Computed values

* free-standing (001) slab of monoclinic (P21/c) ZrO<sub>2</sub> with 6 cation layers, with 3 H2O taken up on each face per 27 Å² cell: LDA on r2SCAN+rVV10 geometries (remark: the same calculation in r2SCAN+rVV10 missed its lab check) surface formation energy (mean of both faces, relative to the crystal and free H2O at 0 K) -1.06 J/m^2, ΔE per adsorbed H<sub>2</sub>O with respect to the clean film (negative when adsorption is favored) -1.621 eV
* free-standing (010) slab of monoclinic (P21/c) Hf<sub>0.5</sub>Zr<sub>0.5</sub>O<sub>2</sub> with 6 cation layers, Hf and Zr in alternate planes, at -3% biaxial strain, bare: PBEsol on r2SCAN+rVV10 geometries (remark: not checked against measurements) surface formation energy (mean of both faces, relative to the equally strained crystal) 1.40 J/m^2, formation energy from unstrained monoclinic (P21/c) bulk 412.4 meV per cation, parent-crystal energy at the film's strain, referenced to the bulk monoclinic P21/c phase at zero strain 48.6 meV per cation, absolute vacuum-level difference between the two surfaces 0.04 eV
* freestanding (101)-oriented tetragonal HfO<sub>2</sub> (P42/nmc) thin film with a thickness of 6 cation layers, indexed on a 3.6 × 3.6 × 5.2 Å cell, 1×2 cell, bare: r2SCAN+rVV10 (remark: not checked against measurements; it may have no barrier to the lower form; only metastable) surface formation energy (mean of both faces) 1.54 J/m^2, total energy relative to the bulk m-phase (P21/c) 487.0 meV per cation, relative energy (vs. this slab's lowest-energy structure found) 14 meV per cation, absolute vacuum-level difference between the two surfaces 0.00 eV